DFT-LDA gives AgTeF6 [Fm-3m] an electronic density of states near the Fermi level (within about 0.4 eV) of 0.164 states/eV per atom.
r2SCAN+SOC predicts that a neutral antimony-site vacancy (VSb) (site 3 of 3) in Ba2Rh3PdSb4 [P-4m2] (periodic cell with 30 atoms) has an electronic density of states near the Fermi level (within about 0.4 eV) of 0.544 states/eV per atom.
r2SCAN+SOC predicts that SrIr6SiAs3 [P-6m2] has an electronic density of states near the Fermi level (within about 0.4 eV) of 0.398 states/eV per atom.
HSE03 gives ε-Fe5Al8 an electronic density of states near the Fermi level (within about 0.4 eV) of 0.328 states/eV per atom, a degree of spin polarisation around EF of -10.01 % and a maximum local spin moment of 2.853 μB.